Simulation summary

Calculations on Cu4RhFe (Amm2) with PBEsol yield a density of states within about 0.2 eV of the Fermi level of 0.641 states/eV per atom, a spin polarisation near the Fermi level of -44.33 %, a shear modulus (Hill average) of 58.67 GPa, a Young's modulus (Hill average) of 159.2 GPa, a largest spin moment on one atom of 2.790 μB and a Poisson's ratio (Hill average) of 0.356.
Calculations on Ir4CaSrGe4 (Cmmm) ((001) in-plane biaxial strain of +0.5%) with optB88-vdW yield a density of states within about 0.2 eV of the Fermi level of 0.279 states/eV per atom, an energy relative to the unstrained cell of 0.650 meV/atom and a mean in-plane stress, positive in tension of 1.103 GPa.
With LDA, we obtain for In4AuPd (P4/mmm) a density of states within about 0.2 eV of the Fermi level of 0.349 states/eV per atom.
With r2SCAN, we obtain for Co2NbZr2 (Immm) ((001) in-plane biaxial strain of +2.4%) a density of states within about 0.2 eV of the Fermi level of 0.809 states/eV per atom, an energy relative to the unstrained cell of 15.92 meV/atom and a mean in-plane stress, positive in tension of 6.282 GPa.
Calculations on PtB (platinum monoboride) (P6_3/mmc) with HSE06 yield a density of states within about 0.2 eV of the Fermi level of 0.276 states/eV per atom and a mean Fermi velocity of 8.200 10⁵ m/s.
Calculations on Sn6TeSe3 (Amm2) with HSE06 yield a density of states within about 0.2 eV of the Fermi level of 0.321 states/eV per atom.
With PBEsol, we obtain for AuYSi (P-6m2) a density of states within about 0.2 eV of the Fermi level of 0.465 states/eV per atom, a mean Fermi velocity of 6.008 10⁵ m/s, a shear modulus (Hill average) of 48.04 GPa, a Young's modulus (Hill average) of 123.3 GPa, an elastic constant C11 of 237.7 GPa and an elastic constant C12 of 90.06 GPa.
With HSE06, we obtain for InPd3 (Pm-3m) (remark: doubtful: the k-mesh, or the interpolation on it, may be too coarse) a density of states within about 0.2 eV of the Fermi level of 0.487 states/eV per atom.
Calculations on CuAgNiCo (Pmm2) with r2SCAN yield a density of states within about 0.2 eV of the Fermi level of 0.667 states/eV per atom, a mean Fermi velocity of 3.870 10⁵ m/s, a spin polarisation near the Fermi level of -58.45 % and a largest spin moment on one atom of 2.089 μB.
Calculations on CdCo2O3 (P3m1) with TM (remark: not the ground state) yield a density of states within about 0.2 eV of the Fermi level of 0.157 states/eV per atom, a spin polarisation near the Fermi level of 23.95 % and a largest spin moment on one atom of 2.557 μB.
Calculations on Pd2Ca2Si (Immm) with rev-vdW-DF2 (remark: doubtful) yield a density of states within about 0.2 eV of the Fermi level of 0.493 states/eV per atom.
With HSE06, we obtain for Ga2Y4O (I4/mmm) (remark: doubtful: the average over energy may be far from the value at the Fermi level itself, and can even change the other way) a density of states within about 0.2 eV of the Fermi level of 0.191 states/eV per atom.
Calculations on CaYZn2Ga4 (Amm2) with r2SCAN+SOC yield a density of states within about 0.2 eV of the Fermi level of 0.338 states/eV per atom.
With PBEsol, we obtain for SrZn5 (F-43m) (remark: doubtful) a density of states within about 0.2 eV of the Fermi level of 0.445 states/eV per atom.
Calculations on Rh2SrB2N (I4/mmm) (at p = 10 GPa) with optB88-vdW yield a density of states within about 0.2 eV of the Fermi level of 0.261 states/eV per atom.
With PBEsol, we obtain for PdBaO3 (Pm-3m) a density of states within about 0.2 eV of the Fermi level of 1.091 states/eV per atom and an energy relative to the P63mc structure of 154.4 meV/atom.
Calculations on body-centered tetragonal indium ((100) in-plane biaxial strain of +1.5%) with HISS yield a density of states within about 0.2 eV of the Fermi level of 0.369 states/eV per atom and a mean Fermi velocity of 18.01 10⁵ m/s.
Calculations on Al5AgY3 (P-62m) with HSE06 yield a density of states within about 0.2 eV of the Fermi level of 0.310 states/eV per atom.
With PBEsol, we obtain for ordered W0.5Mo1.5Nb (Amm2) a density of states within about 0.2 eV of the Fermi level of 0.509 states/eV per atom, a shear modulus (Hill average) of 109.4 GPa, a Young's modulus (Hill average) of 287.0 GPa, a Drude plasma energy (mean over directions) of 7.781 eV, a resistivity times mean free path, ρλ (mean over directions) of 7.190 10⁻¹⁶ Ω m² and a Poisson's ratio (Hill average) of 0.312.
With r2SCAN+SOC, we obtain for Sn2Cd3Te5 (C2/m) a density of states within about 0.2 eV of the Fermi level of 0.186 states/eV per atom.
With PBEsol, we obtain for TiMo2HfN2 (Pm) a density of states within about 0.2 eV of the Fermi level of 0.446 states/eV per atom, a shear modulus (Hill average) of 148.2 GPa, a Young's modulus (Hill average) of 374.1 GPa, a Drude plasma energy (mean over directions) of 4.367 eV, a resistivity times mean free path, ρλ (mean over directions) of 11.99 10⁻¹⁶ Ω m² and a Poisson's ratio (Hill average) of 0.262.
Calculations on WCoIr (Imm2) with HISS (remark: doubtful: it relaxed to a cell whose proportions differ from the given one's by over 8%) yield a density of states within about 0.2 eV of the Fermi level of 0.412 states/eV per atom, a spin polarisation near the Fermi level of -5.52 % and a largest spin moment on one atom of 1.952 μB.
Calculations on AuAgNi2 (P2/m) with PBEsol yield a density of states within about 0.2 eV of the Fermi level of 1.146 states/eV per atom, a mean Fermi velocity of 2.665 10⁵ m/s, a spin polarisation near the Fermi level of -61.22 %, a shear modulus (Hill average) of 60.57 GPa, a Young's modulus (Hill average) of 163.1 GPa and a largest spin moment on one atom of 0.410 μB.
With r2SCAN, we obtain for SrCo2Ga2 (I4/mmm) a density of states within about 0.2 eV of the Fermi level of 0.348 states/eV per atom.
Calculations on ZnPtMg (Amm2) with r2SCAN yield a density of states within about 0.2 eV of the Fermi level of 0.258 states/eV per atom, a Drude plasma energy (mean over directions) of 6.136 eV and a resistivity times mean free path, ρλ (mean over directions) of 12.94 10⁻¹⁶ Ω m².
With HSE06, we obtain for Y3Au2Ag (P4/mmm) a density of states within about 0.2 eV of the Fermi level of 0.502 states/eV per atom.
Calculations on MoAu (Pmmn) (on the lattice of TaAu) with rSCAN yield a density of states within about 0.2 eV of the Fermi level of 0.753 states/eV per atom.
With PBEsol, we obtain for NiZrSi (P-62m) a density of states within about 0.2 eV of the Fermi level of 0.537 states/eV per atom, a shear modulus (Hill average) of 84.79 GPa, a Young's modulus (Hill average) of 218.8 GPa, an elastic constant C11 of 250.6 GPa, an elastic constant C12 of 133.8 GPa and an elastic constant C13 of 127.7 GPa.
Calculations on SnAgCuY2 (Amm2) (at p = 4 GPa) with r2SCAN+SOC yield a density of states within about 0.2 eV of the Fermi level of 0.664 states/eV per atom.
With r2SCAN+D3(BJ)+SOC, we obtain for NbHf2Se6 (R-3) a density of states within about 0.2 eV of the Fermi level of 0.478 states/eV per atom.
With PBEsol, we obtain for MoTa2 (C2/m) (remark: doubtful: it relaxed to a cell whose proportions differ from the given one's by over 8%) a density of states within about 0.2 eV of the Fermi level of 0.922 states/eV per atom, a mean Fermi velocity of 4.983 10⁵ m/s, a Drude plasma energy (mean over directions) of 7.090 eV, a Drude plasma energy (in the basal plane) of 7.645 eV, a Drude plasma energy (along c) of 5.826 eV and a resistivity times mean free path, ρλ (mean over directions) of 6.441 10⁻¹⁶ Ω m².
With r2SCAN+rVV10, we obtain for Hf4Al2CF (P-3m1) (on the lattice of Hf4Al2CN) a density of states within about 0.2 eV of the Fermi level of 0.341 states/eV per atom.